DFT results

## CoAuSi$_4$ (R$\bar{3}$m)
DFT (PBE) results
volume: 15 Å³/atom

## Ti$_5$Co (R$\bar{3}$m)
MEAM (force field) results
remark: doubtful: it relaxed to a cell whose proportions differ from the given one's by over 8%
volume: 16 Å³/atom